Computed values

Compound	Symmetry	Method	Result
BeKRbI₄	No. 11	r2SCAN + spin-orbit coupling	valence spin splitting 0.00 meV; valence spin splitting coefficient α 0.00 eV Å; conduction spin splitting 0.00 meV; conduction spin splitting coefficient α 0.00 eV Å
HgPbNa₂F₈	No. 10	r2SCAN + spin-orbit coupling	valence spin splitting 0.00 meV; valence spin splitting coefficient α 0.00 eV Å; conduction spin splitting 0.00 meV; conduction spin splitting coefficient α 0.00 eV Å
Cs3SbBr2F6	C2/m	r2SCAN + spin-orbit coupling	valence spin splitting 0.00 meV; valence spin splitting coefficient α 0.00 eV Å; conduction spin splitting 0.00 meV; conduction spin splitting coefficient α 0.00 eV Å
YAG (Y3Al5O12)	Ia-3d	r2SCAN + spin-orbit coupling	valence spin splitting 0.00 meV; valence spin splitting coefficient α 0.00 eV Å; conduction spin splitting 0.00 meV; conduction spin splitting coefficient α 0.00 eV Å
TlBr₅	No. 8	r2SCAN + spin-orbit coupling	valence spin splitting 0.00 meV; valence spin splitting coefficient α 0.08 eV Å; conduction spin splitting 7 meV
marcasite-type FeP₂	No. 58	r2SCAN + spin-orbit coupling	valence spin splitting 0.00 meV; valence spin splitting coefficient α 0.00 eV Å; conduction spin splitting 0.00 meV; conduction spin splitting coefficient α 0.00 eV Å
RhAg₃F₆	No. 14	r2SCAN + spin-orbit coupling	valence spin splitting 0.00 meV; valence spin splitting coefficient α 0.00 eV Å; conduction spin splitting 0.00 meV; conduction spin splitting coefficient α 0.00 eV Å
KSn₂P₃O₁₂	No. 167	r2SCAN + spin-orbit coupling	valence spin splitting 0.00 meV; valence spin splitting coefficient α 0.00 eV Å; conduction spin splitting 0.00 meV; conduction spin splitting coefficient α 0.00 eV Å